1. Hf4Al3 (10-10) surface [P6/mmm, No. 191]: DFT-r2SCAN (remark: on the Hf2Al side of (10−10), with the saddle 0.47 eV below the gas) kinetic barrier to dissociative adsorption of H2 gas with the r2SCAN meta-GGA 0 eV
2. MgAg3Al (21-3) surface [P2_1/c, No. 14]: DFT-r2SCAN (remark: on (21−3), next to Ag and Mg) kinetic barrier to dissociative adsorption of H2 gas with the r2SCAN meta-GGA 0.851 eV, r2SCAN energy of H2 fragments coadsorbed on neighboring sites 0.13 eV, r²SCAN transition state energy for dissociative chemisorption of H2 0.85 eV
3. Ti3Zn3C (110) surface [Fd-3m, No. 227]: the study of a molecule's splitting in DFT (r2SCAN, on a path from the gas that only a learned potential relaxed) (remark: on (110)) kinetic barrier to dissociative adsorption of H2 gas with the r2SCAN meta-GGA 0 eV
4. gallium monoarsenide (110) surface: DFT-r2SCAN (remark: on (110), next to As and Ga) kinetic barrier to dissociative adsorption of H2 gas with the r2SCAN meta-GGA 0.904 eV, r2SCAN energy of H2 fragments coadsorbed on neighboring sites -0.10 eV, r²SCAN transition state energy for dissociative chemisorption of H2 0.90 eV
5. CaZn2Sb2 (0001) surface [P-3m1, No. 164]: DFT-r2SCAN (remark: on (0001), next to Sb and Zn) kinetic barrier to dissociative adsorption of H2 gas with the r2SCAN meta-GGA 1.294 eV, r2SCAN energy of H2 fragments coadsorbed on neighboring sites 1.23 eV, r²SCAN transition state energy for dissociative chemisorption of H2 1.29 eV
6. Y4GaN3 (0001) surface [P6_3/mmc, No. 194]: DFT-r2SCAN (remark: on the Y side of (0001), nearest to Y) kinetic barrier to dissociative adsorption of H2 gas with the r2SCAN meta-GGA 0.157 eV, r²SCAN transition state energy for dissociative chemisorption of H2 0.16 eV
7. Hg2GeS4 (101) surface [I-42m, No. 121]: DFT-r2SCAN (remark: on (101), next to Hg and S) kinetic barrier to dissociative adsorption of H2 gas with the r2SCAN meta-GGA 0.799 eV, r²SCAN transition state energy for dissociative chemisorption of H2 0.80 eV, r2SCAN energy of H2 fragments coadsorbed on neighboring sites 0.17 eV
8. Zr5Al (010) surface [Cmmm, No. 65]: the study of a molecule's splitting in DFT (r2SCAN, on a path from the gas that only a learned potential relaxed) (remark: on (010)) kinetic barrier to dissociative adsorption of H2 gas with the r2SCAN meta-GGA 0 eV
9. SrMg9In3 [C2/m], (11-1) surface: DFT-r2SCAN (remark: on the second side of (11−1), nearest to Mg) kinetic barrier to dissociative adsorption of H2 gas with the r2SCAN meta-GGA 0.487 eV, r²SCAN transition state energy for dissociative chemisorption of H2 0.49 eV
10. Sc7Si2Te2 (010) surface [Imm2, No. 44]: DFT-r2SCAN (remark: on the Sc side of (010), with the saddle 0.14 eV below the gas) kinetic barrier to dissociative adsorption of H2 gas with the r2SCAN meta-GGA 0 eV
11. CuIn3P2Te2 (110) surface [P-4m2, No. 115]: DFT-r2SCAN (remark: on (110), next to In) kinetic barrier to dissociative adsorption of H2 gas with the r2SCAN meta-GGA 0.98 eV, r²SCAN transition state energy for dissociative chemisorption of H2 0.98 eV, r2SCAN energy of H2 fragments coadsorbed on neighboring sites -0.06 eV
12. Ti3MoB4 (012) surface [Pm, No. 6]: DFT-r2SCAN (remark: on the TiMoB2 side of (012), with the saddle 0.52 eV below the gas) kinetic barrier to dissociative adsorption of H2 gas with the r2SCAN meta-GGA 0 eV
13. BiTh2N2 (001) surface [I4/mmm, No. 139]: DFT-r2SCAN (remark: on the Th side of (001), nearest to Th) kinetic barrier to dissociative adsorption of H2 gas with the r2SCAN meta-GGA 0.079 eV
14. Mg6Sn2Ge (0001) surface [P-3m1, No. 164]: DFT-r2SCAN (remark: on (0001), nearest to Mg and Sn) kinetic barrier to dissociative adsorption of H2 gas with the r2SCAN meta-GGA 1.265 eV, r2SCAN energy of H2 fragments coadsorbed on neighboring sites 1.18 eV, r²SCAN transition state energy for dissociative chemisorption of H2 1.27 eV
15. YMg4Ga2 (010) surface [Cmmm, No. 65]: DFT-r2SCAN (remark: on (010), next to Mg) kinetic barrier to dissociative adsorption of H2 gas with the r2SCAN meta-GGA 0.945 eV, r2SCAN energy of H2 fragments coadsorbed on neighboring sites -0.49 eV, r²SCAN transition state energy for dissociative chemisorption of H2 0.94 eV
16. monoclinic diarsenic triselenide (010) surface [P2_1/c, No. 14]: DFT-r2SCAN (remark: on (010), next to As and Se) kinetic barrier to dissociative adsorption of H2 gas with the r2SCAN meta-GGA 1.734 eV, r²SCAN transition state energy for dissociative chemisorption of H2 1.73 eV, r2SCAN energy of H2 fragments coadsorbed on neighboring sites 1.10 eV
17. Zr6FeGa2 (11-20) surface [P-62m, No. 189]: the study of a molecule's splitting in DFT (r2SCAN, on a path from the gas that only a learned potential relaxed) (remark: on the first side of (11−20)) kinetic barrier to dissociative adsorption of H2 gas with the r2SCAN meta-GGA 0 eV
18. CsGdSiS4 (010) surface [P2_12_12_1, No. 19]: DFT-r2SCAN (remark: on (010), next to Gd and S) kinetic barrier to dissociative adsorption of H2 gas with the r2SCAN meta-GGA 1.377 eV, ΔE‡_diss(H2*, r²SCAN) 1.44 eV, r²SCAN transition state energy for dissociative chemisorption of H2 1.38 eV, r2SCAN energy of H2 fragments coadsorbed on neighboring sites 1.35 eV
19. titanium(III) nitride (100) surface: DFT-r2SCAN (remark: on (100), next to N and Ti) kinetic barrier to dissociative adsorption of H2 gas with the r2SCAN meta-GGA 0.815 eV, ΔE‡_diss(H2*, r²SCAN) 0.90 eV, r²SCAN transition state energy for dissociative chemisorption of H2 0.81 eV, r2SCAN energy of H2 fragments coadsorbed on neighboring sites 0.74 eV
20. Zr2AlGe (010) surface [P2_1/m, No. 11]: DFT-r2SCAN (remark: on (010), with the saddle 0.35 eV below the gas) kinetic barrier to dissociative adsorption of H2 gas with the r2SCAN meta-GGA 0 eV
21. Sr2Ga3 [Cmcm], (010) surface: DFT-r2SCAN (remark: on (010), next to Ga and Sr) kinetic barrier to dissociative adsorption of H2 gas with the r2SCAN meta-GGA 0.254 eV, r2SCAN energy of H2 fragments coadsorbed on neighboring sites -0.41 eV, r²SCAN transition state energy for dissociative chemisorption of H2 0.25 eV
22. YPdGe [Imm2], (031) surface: DFT-r2SCAN (remark: on the Y3Pd2Ge side of (031), nearest to Pd) kinetic barrier to dissociative adsorption of H2 gas with the r2SCAN meta-GGA 0.03 eV
23. chalcopyrite InGaSb2 (110) surface: DFT-r2SCAN (remark: on (110), next to In and Sb) kinetic barrier to dissociative adsorption of H2 gas with the r2SCAN meta-GGA 1.042 eV, r²SCAN transition state energy for dissociative chemisorption of H2 1.04 eV, r2SCAN energy of H2 fragments coadsorbed on neighboring sites 0.32 eV
24. Zr3Al [Pm-3m], (100) surface: the study of a molecule's splitting in DFT (r2SCAN, on a path from the gas that only a learned potential relaxed) (remark: on the Zr side of (100)) kinetic barrier to dissociative adsorption of H2 gas with the r2SCAN meta-GGA 0 eV